At the hybrid DFT (HSE06) level, YSH (P63/mmc) (+2% biaxial strain in the (11-20) plane) shows a lattice strain Δd/d0 of the (11-20) planes of -0.885 %.

At the DFT (r2SCAN) level, InAuNiSn (P3m1, trigonal) (-0.75% (11-20) biaxial strain) shows a lattice strain Δd/d0 of the (11-20) planes of 1.056 %.

According to hybrid DFT (HSE06), AgAlS2 (P3m1) (-0.8% biaxial strain in the (11-20) plane) has a lattice strain Δd/d0 of the (11-20) planes of 0.629 %.

At the DFT (r2SCAN) level, Ni3In (P63/mmc) (+1.5% biaxial strain in the (11-20) plane) shows a lattice strain Δd/d0 of the (11-20) planes of -1.344 %.

According to DFT (r2SCAN), AlSiCN (P3m1) (+3% biaxial strain in the (11-20) plane) has a lattice strain Δd/d0 of the (11-20) planes of -1.032 %.

According to DFT (r2SCAN), wurtzite BeS (P63mc) (+0.75% biaxial strain in the (11-20) plane) has a lattice strain Δd/d0 of the (11-20) planes of -0.341 %.

According to DFT-PBEsol, GaAl2As3 (P3m1, trigonal) (+0.8% (11-20) biaxial strain) has a lattice strain Δd/d0 of the (11-20) planes of -0.480 %.

At the hybrid DFT (HSE06) level, ordered PbS0.8Te0.2 (R-3m, rhombohedral) (+1% (11-20) biaxial strain) shows a lattice strain Δd/d0 of the (11-20) planes of -0.726 %.

At the DFT (r2SCAN) level, molybdenum mononitride (MoN) (P63/mmc, hexagonal) (+1.2% (11-20) biaxial strain) shows a lattice strain Δd/d0 of the (11-20) planes of -0.754 %.

At the DFT (r2SCAN) level, ordered Sc0.5Al0.5N (P3m1, trigonal) (+2% (11-20) biaxial strain) shows a lattice strain Δd/d0 of the (11-20) planes of -1.610 %.

According to hybrid DFT (HSE06), NiAs-type barium oxide (-2% (11-20) biaxial strain) has a lattice strain Δd/d0 of the (11-20) planes of 1.854 %.

At the DFT (r2SCAN) level, 8H-zinc sulphide (P63mc, hexagonal) (+1.6% (11-20) biaxial strain) shows a lattice strain Δd/d0 of the (11-20) planes of -1.211 %.

According to DFT (r2SCAN), Ga4P3As (P3m1) (-1% biaxial strain in the (11-20) plane) has a lattice strain Δd/d0 of the (11-20) planes of 0.548 %.

At the DFT (r2SCAN) level, In2GaNSb2 (P3m1, trigonal) (+3% (11-20) biaxial strain) shows a lattice strain Δd/d0 of the (11-20) planes of -2.644 %.

At the DFT (r2SCAN) level, NiAs-type scandium monotelluride (+2% (11-20) biaxial strain) shows a lattice strain Δd/d0 of the (11-20) planes of -1.735 %.

At the DFT (r2SCAN) level, Mg5ZnO6 (P-6m2, hexagonal) (-1% (11-20) biaxial strain) shows a lattice strain Δd/d0 of the (11-20) planes of 1.167 %.

At the DFT (r2SCAN) level, 4H-silicon carbide (P63mc, hexagonal) (-1% (11-20) biaxial strain) shows a lattice strain Δd/d0 of the (11-20) planes of 0.323 %.

At the DFT (r2SCAN) level, trigonal BaSi2 (P-3m1) (-1.5% biaxial strain in the (11-20) plane) shows a lattice strain Δd/d0 of the (11-20) planes of 0.784 %.

At the DFT (r2SCAN) level, Ta2TiSi2C5 (P3m1, trigonal) (-1.5% (11-20) biaxial strain) shows a lattice strain Δd/d0 of the (11-20) planes of 1.239 %.

At the DFT-PBEsol level, Co3N (P6322) (-2.25% biaxial strain in the (11-20) plane) shows a lattice strain Δd/d0 of the (11-20) planes of 2.386 %.

According to DFT (r2SCAN), RaSr2Se3 (P-3m1, trigonal) (+2% (11-20) biaxial strain) has a lattice strain Δd/d0 of the (11-20) planes of -1.327 %.

At the DFT (r2SCAN) level, molybdenum phosphide (MoP) (P-6m2, hexagonal) (-1.5% (11-20) biaxial strain) shows a lattice strain Δd/d0 of the (11-20) planes of 1.231 %.

At the DFT (r2SCAN) level, CoNiCuSn2 (P3m1, trigonal) (-2% (11-20) biaxial strain) shows a lattice strain Δd/d0 of the (11-20) planes of 1.663 %.

According to hybrid DFT (HSE06), ordered Cd0.75Zn0.25S0.25Te0.75 (R3m, rhombohedral) (-1.5% (11-20) biaxial strain) has a lattice strain Δd/d0 of the (11-20) planes of 1.327 %.